compound; space group; system; lab value; theory; remark; result
InS; -; ultrathin sheet; -; PBE+D4; -; mean in-plane stiffness (2D Young's modulus) 54.84 N/m
Mg₂Zn₃S₄Se; R3m; ε_[11-20] = +1.5%, uniaxial; -; GGA-PBE; -; V/N 22.1 Å3/atom
HfWO₅; I4mm; at a pressure of 6 GPa; -; HSE06@PBE; -; calculated band gap 3.38 eV
HfCo₂NiSi₄; Pm; keeping the HfCo₂PdSi₄ lattice; -; r²SCAN; -; "density of states N(E) averaged over approximately E_F ± 0.2 eV 0.372 states/eV per atom; spin polarization around the Fermi energy -12.96 %; highest spin magnetic moment among all atomic sites 0.569 μB"
zinc-blende AlP; F-43m; biaxial ε_∥ = +2%, (001) plane; unstrained AlP (F-43m): band gap 2.45 eV (300 K, indirect); PBE+D3; -; calculated band gap 1.37 eV
MgIr₆Ga₆; P6/mmm; at a pressure of 16 GPa; -; LDA; -; density of states N(E) averaged over approximately E_F ± 0.4 eV 0.577 states/eV per atom
TaTiMo₂; P2/m; -; -; GGA-PBE; -; "calculated density 10.61 g/cc; nearest-neighbor distance averaged over all atoms 2.725 Å; lattice parameter along the a axis 2.832 Å; b-axis length 4.411 Å; lattice constant c 5.338 Å; lattice angle β of the conventional cell 98.97 deg"
trigonal Te; P3121; -0.5% biaxial strain in the (0001) plane; unstrained Te (P3121): band gap 0.34 eV (300 K); r²SCAN; -; calculated band gap 0.47 eV
tetragonal perovskite SrRuO₃; I4/mcm; -; SrRuO3 (Pnma): saturation moment per atom 0.32 μB; HSE06+D3(BJ)-ATM; -; magnetic moment 0.40 μB per atom
Bi₅SbSe₄Te₅; Cm; biaxial ε_∥ = -2.4%, (001) plane; -; PBE+D3; -; calculated band gap 0.35 eV
BaSr2Mn3O9; P-3m1; -; -; PET-OMat-S (machine-learned potential); not the ground state; bulk modulus K 114 GPa
MoCo; Pm-3m; -; -; GGA-PBE; -; V/N 13.5 Å3/atom